First-principles data

| Formula | System | Theory | Remark | Result |
|---|---|---|---|---|
| amorphous SrTiO3 | reaction Sr-O + H2O → Sr-OH + H-O of one molecule with one Sr-O bond, at one 2.65 Å bond picked as typical, with the attacked Sr bonded to 7 O, and the leaving O to 1 Ti and 3 Sr at angles of 101°, 116° and 125° to the bond, in the product | r2SCAN+rVV10 | a learned potential made the glass; other bonds change too | Sr–O distance (attacked atom to leaving atom) 5.20 Å; distance between the attacked Sr and the O of the molecule 2.67 Å; distance between the O of the molecule and the transferred H 3.37 Å; separation between the departing oxygen and the hydrogen being transferred 0.97 Å |
| interstitial hydrogen just below the aluminum-terminated (110) surface of Al$_3$Ta | energetically most favourable site 2.15–4.3 Å into the slab, at 1.4 H atoms per square nanometre | r2SCAN+rVV10 on rescaled rev-vdW-DF2 geometries | the same calculation in rev-vdW-DF2 missed its lab check on pure metals | reaction energy ΔE for 1/2 H$_2$(g) → absorbed H (ΔE < 0 exothermic) 0.48 eV; energy difference ΔE with respect to H at the surface adsorption site 0.47 eV |
| N on O's site in amorphous InGaZnO4 (cooled at 3 K/ps) | mean over sites | DD-PBE0 | a learned potential made the glass; not checked against measurements, and a related check on crystals missed; a single hole may be bound too weakly | effective correlation energy U 0.01 eV |
| free-standing (01-11) film of 6 cation layers cut from hexagonal (P-3m1) La2O3 | indices in the a, b, c = 3.9, 3.9, 6.1 Å setting, adsorbate-free | one-shot HSE06 on r2SCAN+rVV10 orbitals and geometries | not checked against measurements; the k-mesh can miss a band edge | bulk-referenced electron affinity (average of the two surfaces) 0.48 eV |
| clean W(110) | ZrCl4 adsorbed on a full inhibitor layer of aniline (bound by aniline → C6H6N* + ½ H2; 2.0 per nm²), less one molecule per cell,, simulation cell cross-section 1.48 nm² | r2SCAN+rVV10 | not checked against measurements | E$_{ads}$ of the molecule (negative = bound) -3.83 eV |
| slab model of the orthorhombic Pca21 HfO$_2$ (111) surface (free-standing, 5 cation layers) | polarization along c, fluorine substituted for oxygen 2:1 on both surfaces, 1 O replaced per surface per 45 Å² cell | r2SCAN+rVV10 | not checked against measurements | interlayer separation Δz between cation planes 1 and 2 (plane 1 at the positive polar surface) 2.967 Å; interlayer separation Δz between cation planes 2 and 3 (plane 1 at the positive polar surface) 2.964 Å; interlayer separation Δz between cation planes 3 and 4 (plane 1 at the positive polar surface) 2.972 Å; interlayer separation Δz between cation planes 4 and 5 (plane 1 at the positive polar surface) 2.986 Å |
| gas-phase dissociative electron attachment e⁻ + SnCl3(StBu) → SnCl3⁻ + StBu | - | ωB97M-V//ωB97X-D3(BJ) | not checked against measurements | thermochemical threshold E$_{th}$(0 K) -1.23 eV |
| gas-phase reaction MoCl4(NCMe)2 + H2 → MoHCl3(NCMe)2 + HCl | NCMe: acetonitrile | transition-state theory on ωB97M-V//PBE0-D3(BJ) | not checked against measurements; oxidative addition wasn't searched | log10 k$_{eff}$ (s⁻¹) per molecule at 100 Pa co-reactant pressure and 200 °C -10.8; log10 k$_{eff}$ (s⁻¹) per molecule at 100 Pa co-reactant pressure and 300 °C -8.3; log10 k$_{eff}$ (s⁻¹) per molecule at 100 Pa co-reactant pressure and 400 °C -6.5 |
| the gas-phase dissociation BMe2(NEt2) → BMe(NEt2) + CH3 | - | B2GP-PLYP-D3(BJ)//ωB97X-D3(BJ) | not checked against measurements | bond dissociation energy D_0 4.27 eV |
| densified amorphous SiO2 | reaction Si-O + HF → Si-F + H-O of one molecule with one Si-O bond, at one 1.63 Å bond picked as typical, with the attacked Si bonded to 4 O, and the leaving O to 2 Si at an angle of 148° to the bond | PBE0-D3(BJ) on r2SCAN+rVV10 geometries | not checked against measurements; the glass is a bond-switching model | pre-reaction complex (PRC) formation energy from the free gas molecule and the empty glass host 0.82 eV |
| reaction 2 Ni(dmap)2(g) + 2 Si2Cl6(g) → Ni2Si(s) + 4 CH3N(CH3)CH2C(CH3)O(g) + 3 SiCl4(g) + 2 H2(g) | dmap: 1-dimethylamino-2-propoxide | CCSD(T) with measured sublimation enthalpies and rev-vdW-DF2's formation energy of the solid | - | ΔH$_{rxn}$(298 K) 0.80 eV |
| amorphous Al$_2$O$_3$ with 7.2 OH groups/nm² | surface O atom (bonded to 3 Al; accepting an H bond from O; 2.9 Å below the adsorbate-free surface's top heavy atom) beside intact adsorbed SiCl4, surface coverage 0.90 nm⁻² | PBEsol ΔSCF on r2SCAN+rVV10 geometries | its lab check passed, but had no case like this; one small patch, and a learned potential made the glass; the surface is metastable, as it has a lower form; a bond of the surface opens | binding energy E$_b$ of the oxygen 1s level with respect to the vacuum level of the surface without adsorbates (calibrated to one measured line) 535.98 eV; E$_B$(O 1s) − E$_B$(substrate O 1s) -0.06 eV |